Computed values

r2SCAN+D3(BJ) gives Ge2BiAsSe2 in P2_1/m (2/2 superlattice) an avg. distance from Bi to its 3 NNs of 2.734 Å and an avg. distance from As to its 3 NNs of 2.602 Å.